DFT results

phosphorus replacing a dangling-bond silicon atom back-bonded to three silicon atoms close to the Si(001)–Al2O3 interface, bottom interface Si(001)/Al2O3, no. 2, 0.6 Å on the Si side by HISS (remark: one site in one model; not checked against measurements) → passivation reaction energy (negative if exothermic) exchanging atoms with black P and Si (Fermi level at mid-gap of Si) -1.51 eV
substitutional P at the Si of a dangling bond backed by two N and one O, close to the interface between a Si2N2O overlayer and Si(001), distance from interface 2 into the amorphous Si2N2O: 3.4 Å by HSE06 hybrid DFT (remark: one site in one model; not checked against measurements) → passivation reaction energy (negative if exothermic) exchanging atoms with black P and Si (Fermi level at mid-gap of Si) 1.83 eV